DFT results

- (101̄0) trigonal Rh₂Au₃Zn₄ surface [P3̄m1], film 14.8 angstroms in thickness: HSE06 hybrid DFT work function 4.55 eV
- (1 1 0) tetragonal Sc₃Ir₂Zn surface [P4/mmm], film 6.7 angstroms in thickness: DFT (PBEsol) work function 3.92 eV
- (1 1 1) cubic Cu₂P surface [Fm3̄m], film 12.5 angstroms in thickness: BLYP work function 4.39 eV
- TaRh₃, (0001)-oriented film, around 11 angstroms thick, outermost rhodium swapped out for nickel: DFT (PBEsol) work function 4.92 eV
- (112̄0) rhombohedral TiCoAl₂ surface [R3̄m], film 5.5 angstroms in thickness: r2SCAN meta-GGA work function 3.86 eV
- (0 1 0) monoclinic Hf₂CuGe surface [P2₁/m], film 5.6 angstroms in thickness: DFT (PBEsol) work function 3.93 eV
- (1 1 0) tetragonal Ba₂SrMg surface [P4/mmm], film 18.3 angstroms in thickness: DFT (PBEsol) (remark: doubtful: the differences between the cells may be largely numerical noise or rounding) work function 2.58 eV
- (0001) rhombohedral TaMo₆ surface [R3̄m], film 19.1 angstroms in thickness: vdW-DF2 work function 4.43 eV
- (0 0 1) triclinic Ti₄Nb₂Mo surface [P1̄], film 12.1 angstroms in thickness: r2SCAN meta-GGA work function 3.89 eV
- (0 1 0) monoclinic Ca₃Pt₄Ga₂ surface [C2/m], film 6.4 angstroms in thickness: WC work function 3.45 eV
- (1 0 0) orthorhombic Sc₂Pt₂Ga surface [Immm], film 4.2 angstroms in thickness: r2SCAN+SOC work function 3.97 eV
- monoclinic VPtS₄ [C2/m], 2D form, 2L: r2SCAN+D3(BJ) work function 6.17 eV